At the rSCAN level, Co2PtSi6 [P-3m1] shows a density of states within about 0.2 eV of the Fermi level of 0.237 states/eV per atom.

At the PBE+D3(BJ) level, Ca2P [#166] shows a density of states within about 0.2 eV of the Fermi level of 0.678 states/eV per atom and a mean Fermi velocity of 2.783 10⁵ m/s.

According to r2SCAN meta-GGA, NbN [#186] has a density of states within about 0.2 eV of the Fermi level of 0.265 states/eV per atom and a mean Fermi velocity of 3.305 10⁵ m/s.

According to GGA-PBEsol, NiPd3Ge4 [#6] has a density of states within about 0.2 eV of the Fermi level of 0.284 states/eV per atom.

According to GGA-PBE, BaPtSn [#187] has a density of states within about 0.2 eV of the Fermi level of 0.872 states/eV per atom.

At the DFT-LDA level, CuAsTe2 [#160] (at 4 GPa) shows a density of states within about 0.2 eV of the Fermi level of 0.548 states/eV per atom and a mean Fermi velocity of 6.930 10⁵ m/s.

According to DFT-LDA, Ba2BiNbO6 [P4/mmm] has a density of states within about 0.2 eV of the Fermi level of 0.113 states/eV per atom.

According to PW91, GaAlAsSb [C2/m] has a density of states within about 0.2 eV of the Fermi level of 0.349 states/eV per atom and a mean Fermi velocity of 10.53 10⁵ m/s.

According to GGA-PBEsol, PtCo3Ge2Si2 [Pm] (at 12 GPa) (remark: doubtful: the average over energy may be far from the value at the Fermi level itself, and can even change the other way) has a density of states within about 0.2 eV of the Fermi level of 0.354 states/eV per atom.

According to DFT-LDA, Ba2LiSbO4 [P4/mmm] has a density of states within about 0.2 eV of the Fermi level of 0.414 states/eV per atom.

At the LDA (VWN) level, FePtPdNi [#47] (-1.2% biaxial strain parallel to (001)) shows a density of states within about 0.2 eV of the Fermi level of 0.925 states/eV per atom, a mean Fermi velocity of 2.852 10⁵ m/s, a spin polarisation near the Fermi level of -58.43 % and a largest spin moment on one atom of 3.118 μB.

According to DFT-LDA, In2AlBi3 [#156] has a density of states within about 0.2 eV of the Fermi level of 0.047 states/eV per atom, a shear modulus (Hill average) of 19.37 GPa, a Young's modulus (Hill average) of 50.34 GPa, an elastic constant C11 of 70.81 GPa, an elastic constant C12 of 29.29 GPa and an elastic constant C13 of 25.22 GPa.